crystal & space group & system & theory & remark & result \\
\hline
BYNO & Fm-3m & (110)-oriented surface, film thickness 8.9 Å & AM05 & doubtful: it includes the strain energy of another functional's geometry & E_surf 1.31 J/m² \\
Ga2NP & - & (110) film, about 9 Å thick (on the ordered crystal's own axes) & DFT-PBEsol & - & a-axis lattice constant 5.745 Å; b-axis length 7.019 Å; average nearest-neighbor distance ⟨dNN⟩ 2.004 Å; out-of-plane distance between the outermost atoms 7.917 Å \\
SnSi6C & Cm & - & DFT (r2SCAN) & - & average volume per atom 18.5 Å³ per atom \\
NbVMo2 & Fm-3m & (110)-oriented surface, film thickness 4.4 Å & DFT (r2SCAN) & - & work function 4.41 eV \\
scotlandite (lead sulfite) & - & (010)-oriented surface, film thickness 8.0 Å & DFT (r2SCAN) & - & E_surf 0.49 J/m² \\
K2NaCdF6 & I4/m & - & DFT-PBEsol & without LO-TO splitting & maximum zone-center phonon frequency (no LO-TO splitting) 421 cm⁻¹ \\
thortveitite-type Sc2Ge2O7 & C2/m & V substituting for Ge, 25% V & hybrid DFT (HSE06) & - & a-axis lattice constant 6.479 Å; b-axis length 8.743 Å; unit-cell edge length c 4.970 Å; average nearest-neighbor distance at the 4-coordinate dopant site 1.789 Å; relative change in volume per atom 0.416 % \\
PbRu2TiO6 & R3 & Ga substituting for Pb, 1 in 4 & r²SCAN+rVV10 & doubtful: it includes the strain energy of another functional's geometry & substitutional energy -1.52 eV \\
SnGeS2Se2 & Cm & sheet, 1 layer & TM & doubtful: it includes the strain energy of another functional's geometry & formation enthalpy -0.33 eV per atom \\
CrIr3 & P63/mmc & (0001)-oriented surface, film thickness 8.5 Å & DFT (r2SCAN) & - & average nearest-neighbor distance ⟨dNN⟩ 2.631 Å; z_max − z_min of the slab's atomic positions 6.410 Å; minimum nearest-neighbour distance 2.621 Å \\
Hg2ZnSeTe2 & Cm & (010)-oriented surface, film thickness 8.8 Å & PBEsol+D3 & - & calculated minimum direct band gap 1.216 eV \\
Y2Fe3Si & P63/mmc & - & DFT (r2SCAN) & doubtful & average volume per atom 16.9 Å³ per atom \\